Computed values

crystal; symmetry; functional; result; experiment
Yb5(PO4)3(OH); P63, hexagonal; r2SCAN; "D_calc 7.21 g/cm³; cohesive energy 5.65 eV per atom"; -
Sc-Al compound ScAl; P4mm, tetragonal; r2SCAN; "D_calc 3.09 g/cm³; decomposition energy ΔEd (compound minus competing phases) 55 meV per atom; cohesive energy 4.23 eV per atom; electronic density of states at the Fermi level N(EF) 0.52 per eV per atom"; -
aluminum tin sulfide Al2SnS4; I422, tetragonal; r2SCAN; "D_calc 3.15 g/cm³; decomposition energy ΔEd (compound minus competing phases) 58 meV per atom; cohesive energy 4.17 eV per atom"; -
potassium platinum oxide KPtO3; Pn-3, cubic; r2SCAN; "D_calc 6.62 g/cm³; decomposition energy ΔEd (compound minus competing phases) 0 meV per atom; cohesive energy 4.00 eV per atom; electronic density of states at the Fermi level N(EF) 0.27 per eV per atom"; -
Zr2N2Te; P63/mmc, hexagonal; r2SCAN; "D_calc 6.70 g/cm³; decomposition energy ΔEd (compound minus competing phases) -65 meV per atom; cohesive energy 6.29 eV per atom; electronic density of states at the Fermi level N(EF) 0.09 per eV per atom"; -
aluminum vanadium oxide Al3V3O8; R-3m, rhombohedral; r2SCAN; "D_calc 4.41 g/cm³; cohesive energy 6.30 eV per atom; electronic density of states at the Fermi level N(EF) 0.205 per eV per atom"; -
chalcopyrite BeSnAs2; I-42d; r2SCAN; "D_calc 5.18 g/cm³; cohesive energy 3.45 eV per atom"; -
Y-Mg-Ni-Bi compound Y3MgNi2Bi4; R3m, rhombohedral; HSE06+D3; "D_calc 8.65 g/cm³; decomposition energy ΔEd (compound minus competing phases) 45 meV per atom"; -
nickel zinc germanide Ni2Zn3Ge; Fd-3m, cubic; r2SCAN; "D_calc 8.25 g/cm³; decomposition energy ΔEd (compound minus competing phases) 13 meV per atom; cohesive energy 3.14 eV per atom; electronic density of states at the Fermi level N(EF) 0.32 per eV per atom"; density = 7.96 g/cm³ (Ni2SiZn3 type, X-ray density, X-ray diffraction)
cesium thorium iridium germanide CsThIr4Ge4; P4/nmm, tetragonal; PBEsol; "D_calc 11.21 g/cm³; decomposition energy ΔEd (compound minus competing phases) 27 meV per atom; electronic density of states at the Fermi level N(EF) 0.41 per eV per atom"; -
Ag4PbHgZn4(AsO4)6; C2; r2SCAN; "D_calc 6.36 g/cm³; decomposition energy ΔEd (compound minus competing phases) 7 meV per atom; cohesive energy 3.85 eV per atom"; -
Li3Ag2AuGa6O12; P-31m; r2SCAN; "D_calc 6.97 g/cm³; decomposition energy ΔEd (compound minus competing phases) 20 meV per atom; cohesive energy 4.50 eV per atom"; -
YNbMoAl4; I-4m2; r2SCAN; "D_calc 5.13 g/cm³; cohesive energy 4.82 eV per atom; electronic density of states at the Fermi level N(EF) 0.366 per eV per atom"; -
Sr-Pd-Pt compound Sr7Pd5Pt12; P-43m, cubic; r2SCAN; "D_calc 12.36 g/cm³; decomposition energy ΔEd (compound minus competing phases) 27 meV per atom; cohesive energy 5.01 eV per atom; electronic density of states at the Fermi level N(EF) 0.46 per eV per atom"; -
Na2Mo6Se3S3; P-3, trigonal; r2SCAN+rVV10; "D_calc 5.72 g/cm³; decomposition energy ΔEd (compound minus competing phases) 12 meV per atom; cohesive energy 4.76 eV per atom"; -
Na2La2Ti2SiO10; I4/mmm, tetragonal; r2SCAN; "D_calc 5.01 g/cm³; decomposition energy ΔEd (compound minus competing phases) 58 meV per atom; cohesive energy 6.30 eV per atom"; -